Computed values

CoNi3S4 (P-43m); BEEF-vdW; volume per atom: 17.2 A^3/atom